Computed values

Ti2S3Se (Pm, No. 6) was studied in r2SCAN+rVV10, where its formation energy equals -1.53 eV/atom.
Within PBEsol, Sn5Ge3 (P1, No. 1) (remark: without LO-TO splitting) is found to have a highest zone-center phonon of 227 cm-1.
NbMoSi (P-62m, No. 189) was studied in MS2, where its formation energy equals -0.49 eV/atom.
Within optPBE-vdW, Rh3PdGa2 (P2/m, No. 10) is found to have a density of states within about 0.2 eV of the Fermi level of 0.740 states/eV per atom.